DFT results

Within ωB97X-D3(BJ), the gas-phase oxidative addition RhCl(CO) + HF → RhHClF(CO) is found to have a q(Rh) (Hirshfeld, reactant 1) of 0.40 e, a second reactant's reacting F–H bond length of 0.93 Å, a second-reactant Mayer bond order for the F–H bond that undergoes reaction of 0.97 and a q_Hirshfeld(F) in reactant 2 of -0.22 e.
the gas-phase oxidative addition Rh(hfac)(CO) + SiH2Cl2 → RhH(SiHCl2)(hfac)(CO) (hfac: hexafluoroacetylacetonate) was studied in ωB97X-D3(BJ), where its q(Rh) (Hirshfeld, reactant 1) equals 0.31 e, its second reactant's reacting Si–H bond length equals 1.47 Å, its second-reactant Mayer bond order for the Si–H bond that undergoes reaction equals 0.94 and its q_Hirshfeld(Si) in reactant 2 equals 0.35 e.
the gas-phase oxidative addition Rh(EtCp)(CO) + CH3OH → RhH(CH3O)(EtCp)(CO) was studied in ωB97X-D3(BJ), where its q(Rh) (Hirshfeld, reactant 1) equals 0.21 e, its second reactant's reacting O–H bond length equals 0.96 Å, its second-reactant Mayer bond order for the O–H bond that undergoes reaction equals 0.98 and its q_Hirshfeld(O) in reactant 2 equals -0.26 e.
Within ωB97X-D3(BJ), the gas-phase oxidative addition Rh(EtCp)(CO) + HF → RhH(EtCp)F(CO) is found to have a q(Rh) (Hirshfeld, reactant 1) of 0.21 e, a second reactant's reacting F–H bond length of 0.93 Å, a second-reactant Mayer bond order for the F–H bond that undergoes reaction of 0.97 and a q_Hirshfeld(F) in reactant 2 of -0.22 e.